Calculated properties

When the Y-Ru-Bi compound Y₄RuBi (C2/c, no. 15) is calculated with DFT (r2SCAN), the magnetic moment at the Ru site is -0.08 μ_B.
We ran DFT (r2SCAN) on the Fe-Co compound FeCo₅ (Cmmm, no. 65) and found that its magnetic moment at the Fe site is 2.95 μ_B.